Computed values

Within PBEsol on HSE06 geometries, F on N's site next to Zn on Ga's site in wurtzite GaN (P63mc) (charge 0, spin 1/2, about C1 symmetry, nucleus: N with 4 Ga at 1.94 to 1.96 Å, 1.96 Å from the atom with the most spin, the higher in isotropic coupling's size of 2 such) (remark: this charge is never the stable one) is found to have an isotropic ¹⁴N hyperfine coupling a of 27.6 MHz, an axial ¹⁴N hyperfine coupling b (A∥ = a + 2b) of 2.62 MHz, a quadrupole coupling eQVzz/h of ¹⁴N of -0.14 MHz and a net spin on the atom (in its Voronoi cell) of 0.062 electrons.
Within r2SCAN on HSE06 geometries, Zr on Al's site next to interstitial N in wurtzite AlN (P63mc) (charge +1, spin 1/2, about C1 symmetry, nucleus: N with 1 N at 1.34 Å, 2 Al at 1.87 to 1.91 Å and 1 Zr at 2.16 Å, part of the defect, 1.34 Å from the atom with the most spin) (remark: in a test radical the isotropic part was over 25% off the all-electron value) is found to have an isotropic ¹⁴N hyperfine coupling a of 14.1 MHz and an axial ¹⁴N hyperfine coupling b (A∥ = a + 2b) of 15.0 MHz.
B on N's site next to C on N's site in h-BN (P63/mmc) (at the measured lattice, charge 0, spin 1/2, about C1 symmetry, nucleus: N with 3 B at 1.47 to 1.48 Å, 2.76 Å from the atom with the most spin) was studied in PBEsol on HSE06 geometries, where its isotropic ¹⁴N hyperfine coupling a equals 1.33 MHz, its axial ¹⁴N hyperfine coupling b (A∥ = a + 2b) equals 1.08 MHz and its net spin on the atom (in its Voronoi cell) equals 0.019 electrons.